Calculated properties

r²SCAN+rVV10 predicts that the trigonal SiO2(01-11)/cubic RbH(110) interface has an ideal work of separation (W_sep) of 0.66 J/m^2 and a dipole-induced potential shift at the interface of -0.05 eV. r²SCAN+rVV10 gives P63mc MoN(10-10) on P-4m2 AlGaAs2(001) [zincblende (100)] (remark: this method failed a lab check: work of separation) an ideal work of separation (W_sep) of 1.17 J/m^2. r²SCAN+rVV10 predicts that the cubic ZrB12(111)/W5Si3-type V5Si3(101) interface (remark: the work of separation and contact potential missed their lab checks) has an ideal work of separation (W_sep) of 4.90 J/m^2 and a Φ(ZrB12) − Φ(V5Si3) of 1.64 eV. r²SCAN+rVV10 predicts that the hexagonal MoN(10-10)/cubic SrTiO3(100) interface (remark: this method failed a lab check: work of separation) has an ideal work of separation (W_sep) of 1.86 J/m^2.